Calculated properties

Nb₂CN (Imm2) / PET-OMAD-S (machine-learned potential) / average volume per atom 11.0 A^3/atom
RbNa₂NiO₂ (I4/mmm), (100) surface plane, 9.3 Å thin film / hybrid DFT (HSE06) / E_vac − E_CBM 1.53 eV
La₂Au₃AgAl₄ (P-4m2), neutral Al vacancy (site 1 of 3), 30-atom supercell, elemental reference states / DFT (PBEsol) / formation enthalpy 2.17 eV
Pt3Ag5 (R-3m) / DFT (r2SCAN) / unit-cell parameter a 5.643 angstrom / lattice parameter c 14.17 angstrom
RbMnVBr₆ (P312) / r²SCAN+rVV10 / spin polarization P close to the Fermi level 100 % / largest on-site spin moment 4.562 μ_B
BaNi4Au8 (I4/mmm), neutral Ni interstitial, 26-atom cell / r²SCAN+rVV10 / electronic DOS in a window of about ±0.4 eV centered on the Fermi energy 0.846 states/eV per atom
Nb₄AlGeC₂ (P-6m2) / DFT (PBEsol) / electronic DOS in a window of about ±0.4 eV centered on the Fermi energy 0.416 states/eV per atom / arithmetic mean of the Voigt and Reuss shear moduli 107.2 GPa / aggregate Young's modulus Y (VRH) 271.2 GPa / C11 304.9 GPa / C12 118.5 GPa / C13 151.2 GPa
PbMn2O6 (P-31m) / DFT (PBEsol) (remark: not the ground state) / magnetic moment 0.63 Bohr magnetons per atom
La₅NS₄ (I4/mmm) / hybrid DFT (HSE06) / computed band gap 0.00 eV
In₂Ga₂AsSb₃ (Pm), neutral interstitial As, 32-atom simulation cell / DFT (r2SCAN) / maximum change in position of a host atom 1.326 angstrom
HfP₂S₆ (Fdd2), Si-on-P substitution, 1 out of 8 / DFT (PBEsol) / energy of substitution 0.25 eV
Sc₂MnMoO₆ (R3) / DFT (r2SCAN) / magnetic moment 0.70 Bohr magnetons per atom
Mg₂RuIn (P6₃/mmc), Pb-on-In substitution, 1 out of 8 / r²SCAN+rVV10 / electronic DOS in a window of about ±0.4 eV centered on the Fermi energy 0.522 states/eV per atom
YCoRuGe₂ (I-4m2), (100) surface plane, 6.1 Å thin film / DFT (r2SCAN) / electronic DOS in a window of about ±0.2 eV centered on the Fermi energy 0.802 states/eV per atom
YbNi2B2C (I4/mmm), (100) surface, 6.9 Å film / DFT (PBEsol) / electronic DOS in a window of about ±0.2 eV centered on the Fermi energy 0.805 states/eV per atom
Ta₄FeCo (I422) / HISS / electronic DOS in a window of about ±0.4 eV centered on the Fermi energy 0.630 states/eV per atom
PdNi₄ (I4/m) / DFT (PBEsol) / average volume per atom 11.3 A^3/atom
Co₂VGe₂ (I4/mmm) / HISS (remark: doubtful: the cells may be in different spin or electronic states, so their differences needn't come from the stated change) / magnetic moment 0.60 Bohr magnetons per atom
SrW₂O₆ (C2/m), (010) surface plane, 17.6 Å thin film / v2-sregTM / computed band gap 1.52 eV
ScCuZnAl (F-43m) / DFT (LDA) / electronic DOS in a window of about ±0.4 eV centered on the Fermi energy 0.295 states/eV per atom
Sc₄AsTe₃ (I4/mmm), (100) surface plane, 11.4 Å thin film / hybrid DFT (HSE06) / vacuum work function 3.23 eV
LaBSiO₅ stillwellite (P3₁), neutral O vacancy (site 3 of 5), 24-atom simulation cell / DFT (r2SCAN) / mean radial displacement of the defect's first coordination shell (positive outward) -0.212 angstrom / maximum change in position of a host atom 0.324 angstrom
Ba₂CuNi₃P₈ (P-4m2) / SOGGA / enthalpy of formation -0.68 eV per atom
Co₃NiSi₂ (Pmn2₁), Fe-on-Co substitution (site 2 of 3), 1 out of 12 / hybrid DFT (HSE06) (remark: doubtful: it includes the strain energy of another functional's geometry) / energy of substitution 0.22 eV